Calculated properties

Formula  System  Functional  Remark  Infrared intensity (per cell, summed over both in-plane directions) [km/mol]
α-cristobalite SiO2(101) with 4.9 single silanols per nm²  band of the Si-O stretch of OH bonded to Si (2 modes per cell) at the reacting site before the step O-Ru(C5H5)* + H2O → O-Ru(OH)* + CpH (earlier: RuCp2 binds at O-H and loses Cp as CpH), 1.6 nm² cell  PBEsol  not checked against measurements; rough, from few k-points  270